Simulation summary

Compound & Space group & Functional & Remark & Result \\
\hline
delafossite CuAlO2 & R-3m & DFT (PBEsol) & doubtful: it relaxed to a cell whose proportions differ from the given one's by over 8% & maximum phonon frequency at Γ (simulation cell) 752.3 cm^-1 \\
As$_{2}$BaCa$_{8}$P$_{4}$ & P1 & DFT (PBEsol) & - & maximum phonon frequency at Γ (simulation cell) 278.7 cm^-1; enthalpy of mixing ΔH$_{mix}$ from the R$\bar{3}$ end members BaCa$_{8}$As$_{6}$ and BaCa$_{8}$P$_{6}$ 1.515 meV/atom; m$_{h}$* (harmonic average over directions) 0.574 mₑ \\
Be$_{2}$CdS$_{4}$Te$_{2}$Zn$_{3}$ & P1 & r2SCAN meta-GGA & - & maximum phonon frequency at Γ (simulation cell) 540.3 cm^-1 \\
rubidium thallium gold telluride RbTlAu$_{2}$Te$_{2}$ & C2/m & PET-MAD-S 1.6 (machine-learned potential) & - & maximum phonon frequency at Γ (simulation cell) 149.9 cm^-1 \\
strontium gold antimonide SrAuSb & F$\bar{4}$3m & MACE-MPA-0 (machine-learned potential) & - & maximum phonon frequency at Γ (simulation cell) 137.3 cm^-1 \\
BrSbSe & P3m1 & PET-OMat-S+D3(BJ) (machine-learned potential) & - & maximum phonon frequency at Γ (simulation cell) 213.5 cm^-1 \\
MgPb2SnSe2S2 & P2/m & r2SCAN meta-GGA & - & maximum phonon frequency at Γ (simulation cell) 224.4 cm^-1 \\
BaSr₂CaTa₂O₉ & P3̄m1 & DFT (PBEsol) & - & maximum phonon frequency at Γ (simulation cell) 850.2 cm^-1 \\